Calculated properties

Crystal & Space group & Method & Volume per atom [Å^3/atom] \\
\hline
NaAsSeTe & R3m & PET-MAD-S 1.6 (machine-learned potential) & 26.0 \\
CaLa$_{2}$TiO$_{6}$ & P2$_{1}$/c & MACE-MPA-0 (machine-learned potential) & 13.8 \\